Computed values

* isolated slab with 6 metal-atom layers built from bulk P42/nmc Hf0.5Zr0.5O2 in the (101) orientation, indexed on a 3.6 × 3.6 × 5.2 Å cell, Hf and Zr in alternate planes, bare, doped with 1 La for Hf and 1 interstitial H per 45 Å² cell, dopants in the outermost cation layer: one-shot HSE06 on r²SCAN+rVV10 orbitals and geometries (remark: the same calculation in r2SCAN+rVV10 missed its lab check; the doped film is only metastable with the dopants in the middle) segregation energy from the film's middle (negative if favorable) -2.577 eV per La
* polar o-phase (Pca21) HfO2 (001) film with 6 layers of metal ions and vacuum on both sides, polar axis c, 1×2 cell, with 2 × (OH⁻ added on the positive face and H⁺ added on the negative face), doped with 1 La for Hf and 1 F for O per 52 Å² cell, dopants in the outermost cation layer at the polarization's positive face: PBEsol on r²SCAN+rVV10 geometries (remark: the same calculation in r2SCAN+rVV10 missed its lab check) segregation energy from the film's middle (negative if favorable) -1.288 eV per La
* isolated slab with 6 metal-atom layers built from bulk P42/nmc ZrO2 in the (101) orientation, Miller indices based on a 3.6 × 3.6 × 5.2 Å unit cell, unpassivated, 2 La_Zr + 1 V_O per 45 Å² cell, La in the first subsurface cation layer: PBEsol on r²SCAN+rVV10 geometries (remark: the same calculation in r2SCAN+rVV10 missed its lab check; the doped film is only metastable; the doped film is only metastable with the dopants in the middle) segregation energy from the film's middle (negative if favorable) -0.382 eV per La